| Compound | Symmetry | Case | Method | Remark | Result |
|---|---|---|---|---|---|
| rhombohedral PdMgO2 | R-3m | (10-10) surface, 5.3 Å film | r²SCAN | - | DOS near EF (about ±0.2 eV) 0.837 states/eV per atom |
| trigonal MoTiN | P3m1 | neutral Ti-on-Mo antisite defect (Ti_Mo), 27-atom cell | r²SCAN | - | DOS near EF (about ±0.4 eV) 0.450 states/eV per atom |
| orthorhombic SnZrS4 | Imma | (110) surface, 10.2 Å film | r²SCAN | - | electron affinity 4.94 eV |
| tetragonal PbSnO2 | P4/nmm | two-dimensional structure, 2 layers | rev-vdW-DF2 | - | VBM depth below vacuum 5.46 eV |
| rhombohedral Ca2NI | R-3m | (11-20) surface, 3.8 Å film | RPBE | doubtful: it includes the strain energy of another functional's geometry | surface energy σ 0.21 J m⁻² |
| diamond cubic Si | - | (110) surface, 17.4 Å film, hydrogen-capped | PBEsol | - | VBM depth below vacuum 4.60 eV |
| ferroelectric TaLiO3 | R3c | (11-20) surface, 10.3 Å film | r2SCAN+D3(BJ) | - | VBM depth below vacuum 7.26 eV |
| zinc blende CdO | - | neutral native Cd interstitial (Cd_i), 32-atom cell | r2SCAN+rVV10 | - | calculated E_LUMO − E_HOMO 0.000 eV |